Computed values

* LaCuS2 [P21/c], N on S's site, site 4e at 0.09 0.73 0.5: DFT-HSE06 transition level ε(+/−) measured from the VBM 0.44 eV, transition level ε(+/−) measured down from the CBM 1.75 eV
* monoclinic HfO2, oxygen-site vacancy paired with calcium on the hafnium site: DFT-r2SCAN (remark: at or just beyond a band edge in HSE06) transition level ε(2−/3−) measured from the VBM 4.87 eV
* V2O5 [#62], lithium at an interstitial site: DFT-HSE06 (remark: further charges may be stable) transition level ε(+/0) measured from the VBM 2.98 eV, transition level ε(+/0) measured down from the CBM 0.58 eV
* tetragonal Al2S3, titanium on the aluminum site, site 16h at 0 0.02 0.67: DFT-HSE06 transition level ε(+/0) measured from the VBM 0.89 eV, transition level ε(+/0) measured down from the CBM 1.69 eV, transition level ε(0/−) measured from the VBM 2.44 eV, transition level ε(0/−) measured down from the CBM 0.15 eV
* ZnBeTe2 [#31], nitrogen on the tellurium site, site 2a at 0 0.43 0.86: r²SCAN+rVV10 with HSE06 band edges transition level ε(0/−) measured from the VBM 0.06 eV, transition level ε(0/−) measured down from the CBM 2.51 eV
* Zn(N3)2 [#14], carbon on the nitrogen site, site 4e at 0.41 0.57 0.82: DFT-HSE06 transition level ε(0/−) measured from the VBM 1.54 eV, transition level ε(0/−) measured down from the CBM 3.37 eV
* rutile GeO2, arsenic on the germanium site paired with arsenic on the germanium site: DFT-HSE06 (remark: at or just beyond a band edge in HSE06) transition level ε(0/2−) measured from the VBM 4.07 eV, transition level ε(0/2−) measured down from the CBM -0.33 eV
* Ba3Zr2O7 [I4/mmm], Er on Ba's site, site 4e at 0 0 0.19: DFT-HSE06 (remark: 4f levels left out) transition level ε(+/0) measured from the VBM 4.68 eV, transition level ε(+/0) measured down from the CBM 0.00 eV
* Hg2ZnS3 [#36], mercury self-interstitial: r²SCAN with HSE06 band edges (remark: further charges may be stable) transition level ε(2+/+) measured from the VBM 1.23 eV, transition level ε(2+/+) measured down from the CBM 0.02 eV, transition level ε(+/0) measured from the VBM 1.25 eV, transition level ε(+/0) measured down from the CBM 0.01 eV
* Ag2GaAlTe4 [#82], vanadium on the gallium site: DFT-HSE06 transition level ε(0/−) measured from the VBM 1.02 eV, transition level ε(0/−) measured down from the CBM 0.62 eV
* KNaLaNbO5 [#129], promethium on the sodium site: r²SCAN with HSE06 band edges (remark: 4f levels left out) transition level ε(2+/+) measured from the VBM 4.16 eV, transition level ε(2+/+) measured down from the CBM 0.91 eV, transition level ε(+/0) measured from the VBM 4.51 eV, transition level ε(+/0) measured down from the CBM 0.56 eV
* MgCdO2 [#8], chlorine on the oxygen site, site 2a at 0.31 0 0.46: r²SCAN with HSE06 band edges transition level ε(+/0) measured from the VBM 2.36 eV, transition level ε(+/0) measured down from the CBM 0.06 eV
* alpha-GaN, lithium on the gallium site paired with calcium on the gallium site: DFT-HSE06 (remark: the host may rearrange around Ca_Ga–Li_Ga(+1); the host may rearrange around Ca_Ga–Li_Ga(0)) transition level ε(+/0) measured from the VBM 0.10 eV, transition level ε(+/0) measured down from the CBM 3.10 eV
* C9H7NO4Zn [#15], chlorine on the oxygen site, site 8f at 0.06 0.1 0.57: DFT-HSE06 (remark: further charges may be stable) transition level ε(+/0) measured from the VBM 3.01 eV, transition level ε(+/0) measured down from the CBM 1.68 eV
* 6H-ZnS, antisite zinc on the sulfur sublattice, site 2b at 1/3 2/3 0.96: r²SCAN with HSE06 band edges (remark: further charges may be stable) transition level ε(2+/+) measured from the VBM 1.75 eV, transition level ε(2+/+) measured down from the CBM 1.65 eV, transition level ε(+/0) measured from the VBM 1.97 eV, transition level ε(+/0) measured down from the CBM 1.42 eV, transition level ε(0/−) measured from the VBM 2.80 eV, transition level ε(0/−) measured down from the CBM 0.59 eV
* CaGa2S4 [#70], sulfur-site vacancy, site 32h at 0.0 0.25 0.67: DD-RSH-CAM (remark: further charges may be stable) transition level ε(2+/0) measured from the VBM 2.19 eV, transition level ε(2+/0) measured down from the CBM 2.51 eV, transition level ε(0/−) measured from the VBM 3.62 eV, transition level ε(0/−) measured down from the CBM 1.07 eV, transition level ε(−/2−) measured from the VBM 3.78 eV, transition level ε(−/2−) measured down from the CBM 0.91 eV